{"formula": "T-phase (P42/nmc) Hf₀.₅Zr₀.₅O₂ (112) film with 8 layers of metal ions and vacuum on both sides", "case": "indexed on a 3.6 × 3.6 × 5.2 Å cell, Hf and Zr in alternate planes, with 1 NH3 taken up on each face per 37 Å² cell", "xc": "one-shot HSE06 on r²SCAN+rVV10 orbitals and geometries", "remark": "not checked against measurements; it may have no barrier to the lower form; sensitive to the arrangement of H; only metastable; the k-mesh can miss a band edge", "bulk-based electron affinity of the surface with the higher vacuum level [eV]": 2.05, "electron affinity from the bulk CBM at the surface with the lower vacuum level [eV]": 1.92}
{"formula": "freestanding rutile-type TiO₂ (P42/mnm) nanosheet with (110) faces and a thickness of 6 cation layers", "case": "2×1 cell, bare, doped with 2 Ga for Ti and 1 O vacancy per 38 Å² cell, dopants in the outermost cation layer", "xc": "one-shot HSE06 on r²SCAN+rVV10 orbitals and geometries", "remark": "not checked against measurements; one-shot gaps come out too wide in this compound; the k-mesh can miss a band edge", "χ (dopant-side surface) [eV]": 4.06, "E_vac − E_CBM at the far surface [eV]": 4.40, "calculated energy gap (counting any surface states) [eV]": 3.9}
{"formula": "freestanding rutile-type TiO₂ (P42/mnm) nanosheet with (110) faces and a thickness of 6 cation layers", "case": "2×1 cell, bare, doped with 2 Y for Ti and 1 O vacancy per 38 Å² cell, dopants in the outermost cation layer", "xc": "one-shot HSE06 on r²SCAN+rVV10 orbitals and geometries", "remark": "not checked against measurements; includes a lasting rearrangement of the host; one-shot gaps come out too wide in this compound; the k-mesh can miss a band edge", "χ (dopant-side surface) [eV]": 3.81, "E_vac − E_CBM at the far surface [eV]": 4.40, "calculated energy gap (counting any surface states) [eV]": 3.9}
{"formula": "freestanding 6-cation-layer (001) slab cleaved from bulk C2/m β-Ga₂O₃", "case": "indexed on a 12.2 × 3.0 × 5.8 Å cell, 2×1 cell, with 1 × (O replaced by 2 Cl) on each face per 37 Å² cell", "xc": "one-shot HSE06 on r²SCAN+rVV10 orbitals and geometries", "remark": "not checked against measurements; the k-mesh can miss a band edge", "electron affinity measured from the bulk EC to the mean of the two surface vacuum levels [eV]": 5.19}
{"formula": "freestanding rutile-type TiO₂ (P42/mnm) nanosheet with (110) faces and a thickness of 6 cation layers", "case": "2×1 cell, bare, doped with 2 In for Ti and 1 O vacancy per 38 Å² cell, dopants in the outermost cation layer", "xc": "one-shot HSE06 on r²SCAN+rVV10 orbitals and geometries", "remark": "not checked against measurements; one-shot gaps come out too wide in this compound; the k-mesh can miss a band edge", "χ (dopant-side surface) [eV]": 3.92, "E_vac − E_CBM at the far surface [eV]": 4.39, "calculated energy gap (counting any surface states) [eV]": 4.0}
{"formula": "a free-standing (100) film of 8 cation layers cut from polar orthorhombic (Pmn21) HfO2", "case": "indexed on a 3.4 × 5.1 × 3.8 Å cell, with 2 H2O taken up on each face per 39 Å² cell", "xc": "r²SCAN+rVV10", "remark": "not checked against measurements; sensitive to the arrangement of H; the k-mesh can miss a band edge", "electron affinity measured from the bulk EC to the mean of the two surface vacuum levels [eV]": 2.65}
{"formula": "a free-standing (011) film of 8 cation layers cut from monoclinic (P21/c) ZrO2", "case": "with 1 × (3 O replaced by 2 N) on each face per 38 Å² cell", "xc": "one-shot HSE06 on r²SCAN+rVV10 orbitals and geometries", "remark": "not checked against measurements; the k-mesh can miss a band edge", "EA (average of both surfaces) [eV]": 1.19, "calculated energy gap (counting any surface states) [eV]": 4.7}